DFT results

At the DFT-r2SCAN level, an O atom (neighbours Zn at 1.91 Å (which has 4 O), Zn at 1.96 Å (4 O), In at 2.05 Å (3 O); 3.22 Å from the defect) at an O vacancy (charge +1; the missing O was bonded to 1 In and 2 Zn; nearest metals Zn at 1.8 Å, In at 1.9 Å, Zn at 1.9 Å, Zn at 2.9 Å and In at 3.0 Å) in amorphous indium gallium zinc oxide with an atomic ratio of In:Ga:Zn = 1:1:4 (remark: not checked against measurements; a learned potential made the glass; this form is never the stable one in HSE06) shows an isotropic ¹⁷O hyperfine coupling of -23.6 MHz, a principal ¹⁷O hyperfine value (smallest in size) of -6.4 MHz, a principal ¹⁷O hyperfine value (middle in size) of -7.0 MHz and a principal ¹⁷O hyperfine value (largest in size) of -57.4 MHz.
According to ωB97M(2)//PBE0-D3(BJ), the gas-phase reaction Y(NEt2)3 + NH3 → Y(NH2)(NEt2)2 + HNEt2 (remark: not checked against measurements) has a reaction enthalpy at 298 K of 9.4 kJ/mol.
According to optB86b-vdW on r²SCAN geometries, a silver dopant on a titanium site in TiAl$_3$ in I4/mmm (element-rich limits at μ$_i$ = μ$_i$(pure element) or where a vacancy formation energy reaches zero, other compounds neglected) (remark: not checked against measurements) has a solution energy (Ti-rich, Ag from bulk Ag) of 2.00 eV and a solution energy (Al-rich, Ag from bulk Ag) of 0.39 eV.
According to PBE0-D3(BJ)//ωB97X-D3(BJ), the gas-phase ion-pair formation e⁻ + C2H5Br → C2H5⁺ + Br⁻ + e⁻ (parent molecule: bromoethane) (remark: not checked against measurements) has a thermochemical threshold energy at 0 K of 7.83 eV.
According to DFT-r2SCAN, the 96 O atoms in amorphous InGaZnO4 (defect-free, quenched sample 6) (remark: not checked against measurements; a learned potential made the glass) has a mean initial-state O 1s binding-energy shift (of the 14 bonded to 2 In, 1 Ga and 1 Zn, relative to the mean of all) of 0.09 eV, a mean initial-state O 1s binding-energy shift (of the 4 bonded to 2 In and 1 Zn, relative to the mean of all) of -0.36 eV, a mean initial-state O 1s binding-energy shift (of the 3 bonded to 3 In, relative to the mean of all) of -0.24 eV, a mean initial-state O 1s binding-energy shift (of the 5 bonded to 3 In and 1 Ga, relative to the mean of all) of 0.05 eV, a mean initial-state O 1s binding-energy shift (of the 3 bonded to 3 In and 1 Zn, relative to the mean of all) of 0.03 eV and a mean initial-state O 1s binding-energy shift (of the 7 bonded to 1 In and 2 Ga, relative to the mean of all) of -0.13 eV.
At the r²SCAN+rVV10 level, a Pca2_1 HfO$_2$ (111) slab in vacuum (5 cation layers) (polar axis [001], (1×2) surface cell of 90 Å² with 3 × (F⁻ adsorbed on the P+ surface, F substituted for O on the P− surface)) (remark: not checked against measurements) shows a change from the bulk in the spacing between cation layers 1 and 2 (counted from the polarization's positive face) of -1.1 %, a change from the bulk in the spacing between cation layers 2 and 3 (counted from the polarization's positive face) of -1.1 %, a change from the bulk in the spacing between cation layers 3 and 4 (counted from the polarization's positive face) of -0.3 % and a change from the bulk in the spacing between cation layers 4 and 5 (counted from the polarization's positive face) of -0.3 %.
At the HSE06 ΔSCF on r²SCAN geometries level, an In atom (with a share of the trapped electrons; neighbours O at 2.12, 2.15, 2.19, 2.36 and 2.42 Å; nearest metal Zn at 2.78 Å; 4.71 Å from the defect) at interstitial H (charge -1; as a hydroxyl; nearest metals Ga at 2.3 Å, Zn at 2.5 Å, Zn at 2.5 Å, Zn at 2.5 Å and Ga at 2.6 Å) in amorphous indium gallium zinc oxide with an atomic ratio of In:Ga:Zn = 4:2:3 (remark: not checked against measurements; a learned potential made the glass; it may ionize in a larger cell; metals trap two of the electrons, and in HSE06 such forms are almost never as stable as charge +1; without the cell's charged background, about 0.2 eV higher per unit of positive charge) shows a core-level In 3d binding-energy shift (relative to its element's mean in the defect-free film) of -1.03 eV.
According to r²SCAN+rVV10, Mo adatom on freestanding pristine 1H-MoS$_2$ monolayer, biaxially stretched by 6% (at the saddle point for penetration through the sheet) has a distance from the sheet's mid-plane of 1.89 Å, a Bader charge of Mo of 0.96 e, a Hirshfeld moment of Mo of 1.63 μB, a net spin moment of 2 μB, a shortest Mo-S distance of 2.29 Å and a shortest Mo-Mo distance of 2.32 Å.
According to DFT-r2SCAN, L21 Pd$_2$ScAl (remark: not checked against measurements; the lattice has imaginary phonons at 295 K in one or more functionals) has a squared Drude plasma energy of 35.4 eV².
At the HSE06//r²SCAN+rVV10 level, the reaction O(surface) + 2 HBr(g) → 2 Br(surface) + H2O(g) on initially bare m-ZrO$_2$(-111) after substitution of 3.0 O/nm² by 2 Br per O removed (A = 1.33 nm² per surface cell) (remark: not checked against measurements) shows a mean reaction energy (from zero up to this coverage) of -1.51 eV and a mean reaction energy (from 1.5 per nm² up to this coverage) of -1.02 eV.
According to HSE06 on r²SCAN+rVV10 geometries, tetragonal (P42/nmc) Hf0.5Zr0.5O2 with Gd on 6.25% of the cation sites and compensating vacancies on 1.56% of the O sites (clamped to the polar phase's (001) plane at +3% biaxial strain, in its own lowest orientation, one quasi-random Hf15Zr15Gd2O63 cell) (remark: the same calculation in r2SCAN+rVV10 missed its lab check; the tetragonal cell is distorted, and is tetragonal only on average) has an energy relative to the polar Pca21 film of 62.3 meV per formula unit.
At the HSE06 on r²SCAN geometries level, an O atom (bonded to 2 In and 1 Ga at 1.83 to 2.10 Å) in amorphous indium gallium zinc oxide with an atomic ratio of In:Ga:Zn = 2:1:1 (quenched sample no. 7, free of defects) (remark: such values missed their lab check; a learned potential made the glass) shows a quadrupole coupling C_Q of ¹⁷O of 4.91 MHz.
According to r²SCAN on HSE06 geometries, a copper dopant on a silicon site in 4H-SiC in P6$_3$mc (4H polytype, charge -2, spin 1/2, on the hexagonal site of Si, about Cs symmetry, nucleus: Cu with 4 C at 2.01 to 2.05 Å, part of the defect and with the most spin) (remark: not checked against measurements) has a quadrupole coupling eQVzz/h of ⁶³Cu of 71.2 MHz.
According to LDA on r²SCAN+rVV10 geometries, (111)-oriented polar orthorhombic ZrO$_2$ (space group Pca2_1) between short-circuited (0001)-oriented ruthenium electrodes (6 cation planes thick, hcp Ru strained to fit the film, abrupt single-domain model, polarization counted from cubic fluorite, polarized from bottom to top, with one O vacancy in the outermost layer at the top interface, one per 46 Å², neutral cell) (remark: not checked against measurements) has a vacancy formation energy (relative to O2 at 0 K, uncorrected) of 4.18 eV.
At the LAK on r²SCAN geometries level, an In atom (neighbours O at 2.14, 2.15, 2.16, 2.18, 2.20 and 2.33 Å; nearest metal Zn at 3.13 Å; 5.2 Å from the defect) at an O vacancy (charge +1; the missing O was bonded to 2 In and 2 Zn; nearest metals In at 2.0 Å, Zn at 2.0 Å, In at 2.5 Å, Zn at 2.7 Å and Zn at 3.1 Å) in amorphous indium gallium zinc oxide with an atomic ratio of In:Ga:Zn = 5:1:6 (remark: not checked against measurements; a learned potential made the glass; it may ionize in a larger cell; the isotropic part lacks core polarization; this form is never the stable one in HSE06) shows an isotropic ¹¹⁵In hyperfine coupling of 249 MHz, a principal ¹¹⁵In hyperfine value (smallest in size) of 243 MHz, a principal ¹¹⁵In hyperfine value (middle in size) of 243 MHz and a principal ¹¹⁵In hyperfine value (largest in size) of 261 MHz.
According to rev-vdW-DF2, Cl transfer from Al(N(CH$_3$)$_2$)3Cl* to the Al/Rh-terminated RhAl(110) surface to give Al(N(CH$_3$)$_2$)3* and Cl* has a Al-Cl distance in the transition state (breaking bond) of 2.69 Å, a magnitude of the transition state's imaginary frequency (rigid slab) of 112 cm-1, a net Bader charge on the adsorbate in the transition state of -0.67 e and a zero-point correction to the forward barrier of -0.05 eV.
According to transition-state theory on r²SCAN+rVV10, one Ne atom in hydrogenated amorphous silicon carbonitride (SiCN:H) with 39% H (modelled as Si36N22C28H54) (at one cell's bottleneck, centred 1.96 Å from the nearest atom of the undisturbed glass, closest contact Ne to H 2.19 Å) (remark: not checked against measurements; the glass is a bond-switching model; uncertain by an order of magnitude or more; a real film may be far more permeable) has a log10 of the permeability in mol/(m s Pa) (that cell's, dilute gas, 25 °C) of -15.6, a log10 of the permeability in mol/(m s Pa) (that cell's, dilute gas, 200 °C) of -14.8 and a log10 of the permeability in mol/(m s Pa) (that cell's, dilute gas, 400 °C) of -14.4.
At the ωB97M-V//PBE0-D3(BJ) level, the gas-phase reaction Pt(CH2CHCH2)2 → PtH(CH2CHCH2) + CH2CCH2 (remark: this method missed its lab check on main-group barriers; the saddle lies below the separated products; a bond opens before this saddle, over an unknown barrier) shows an activation enthalpy at 298 K (one step) of 131.5 kJ/mol.
According to PBEsol ΔSCF on r²SCAN+rVV10 geometries, a surface O atom (bonded to 2 Ru, and to Hf of the adsorbate; 0.5 Å above the adsorbate-free surface's top heavy atom) beside intact adsorbed HfBr4 on Ru(0001), with a quarter layer of O in hcp hollows (2×2) (coverage 0.99 per nm²) (remark: its lab check passed, but had no case like this; partly dissociated, with a bond stretched by over 18%; a bond of the surface opens) has a core-level O 1s binding energy (from the Fermi level, calibrated to one measured line) of 530.24 eV.
According to r²SCAN+rVV10, HBr adsorbed on the clean NiAl(110) surface (not dissociated, surface concentration 1.08E14 cm-2) (remark: at best metastable, as a reacted form is lower in r2SCAN+rVV10) has a net Bader charge on the adsorbate of -0.12 e and a work function change on adsorption of 0.40 eV.
According to DFT-r2SCAN, C-doped Σ13 (431)[-111] symmetric tilt grain boundary in fcc Cu (one solute per 0.98 nm² of boundary area) (remark: only its sign was checked against measurements) has a Rice-Wang change in the work of separation per solute atom (negative if embrittling) (solute left where the cleavage finds it) of 0.33 eV and a change in the work of separation per area (solute left where the cleavage finds it) of 0.05 J/m².
According to r²SCAN ΔSCF on r²SCAN+rVV10 geometries, a C atom (bonded to 3 H and Si; one of 3 alike) of intact adsorbed SiMe3Cl on pristine (010) facet of Pnma NiSi (smallest lattice constant b) (0.89 nm⁻² coverage) (remark: not checked against measurements; the thin slab distorts; the surface is metastable, as it has a lower form; at best metastable, as a reacted form is lower) has an initial-state part of the C 1s shift (relative to C bonded to 3 H and Si in gaseous SiMe3Cl, after adding the adsorbate-free surface's work function) of 0.93 eV.
At the B2GP-PLYP-D3(BJ)//ωB97X-D3(BJ) level, the electron-attachment-induced fragmentation of vapor-phase SOCl$_2$ into SOCl⁻ and neutral Cl (remark: not checked against measurements; a ground state's spin is unsure) shows a thermochemical threshold energy at 0 K of 0.19 eV.
According to ωB97M-V//ωB97X-D3(BJ), the gas-phase abstraction pathway from Al(CH$_3$)$_2$Cl + CH$_3$ to Al(CH$_2$)(CH$_3$)Cl + CH$_4$ has a Eckart tunneling factor at the highest transition state (100 °C) of 9.2, a Eckart tunneling factor at the highest transition state (200 °C) of 3.6, a Eckart tunneling factor at the highest transition state (300 °C) of 2.3 and a Eckart tunneling factor at the highest transition state (400 °C) of 1.8.